Simulation summary

We ran transition-state theory on r2SCAN+rVV10 on the reaction O-[C4H12NSi]* + Hf(NEtMe)4 → O-Hf(NEtMe)3* + [C4H12NSi]NEtMe (Hf(NEtMe)4 = tetrakis(ethylmethylamido)hafnium) at a full inhibitor layer of bis(dimethylamino)dimethylsilane (bound by SiMe2(NMe2)2 + H* → SiC4H12N* + C2H7N; 1.7 per nm²) on OH-terminated amorphous HfO<sub>2</sub> (6.7 OH nm⁻²) (1.19 nm² cell, gas at 10 Pa) (remark: not checked against measurements; a higher saddle may lie on the way; from a constrained structure, not a true saddle; one patch of a glass that a learned potential made; other bonds change too; the true top may be higher; with estimated vibrations) and found that its log10 of net reaction events per site per second at 150 °C, disregarding competing reactions is -16.8, its log10 of net reaction events per site per second at 250 °C, disregarding competing reactions is -14.6 and its log10 of net reaction events per site per second at 350 °C, disregarding competing reactions is -13.2.
When the reaction O-H* + MoO2Cl2 → O-MoO2Cl* + HCl at a full inhibitor layer of (dimethylamino)dimethyl(3,3,3-trifluoropropyl)silane (bound by SiMe2(C2H4CF3)(NMe2) + H* → SiC5H10F3* + C2H7N; 2.1 per nm²), less one molecule per cell, on OH-terminated amorphous SiO<sub>2</sub> (4.1 OH nm⁻²) (1.45 nm² cell, gas at 10 Pa) is calculated with transition-state theory on HSE06-D3(BJ)//r2SCAN+rVV10 (remark: not checked against measurements; one patch of a glass that a learned potential made; the slab has a lower form; with estimated vibrations), the log10 of net reaction events per site per second at 250 °C, disregarding competing reactions is -1.8, the log10 of net reaction events per site per second at 400 °C, disregarding competing reactions is -1.8 and the log10 of net reaction events per site per second at 550 °C, disregarding competing reactions is -1.8.
When the reaction CCTBA → Co2(CO)5(C6H10)* + CO* (CCTBA = dicobalt hexacarbonyl tert-butylacetylene) at a full inhibitor layer of butanethiol (bound by BuSH → C4H9S* + ½ H2; 5.6 per nm²) on bare TiN(100) (1.78 nm² cell, gas at 10 Pa) is calculated with transition-state theory on r2SCAN+rVV10 (remark: not checked against measurements; from a constrained structure, not a true saddle; its electronic state is in doubt; the final products' energy is unknown; the reference layer relaxed to a lower form; with estimated vibrations), the log10 of net reaction events per site per second at 150 °C, disregarding competing reactions is -74.5, the log10 of net reaction events per site per second at 250 °C, disregarding competing reactions is -60.7 and the log10 of net reaction events per site per second at 350 °C, disregarding competing reactions is -51.3.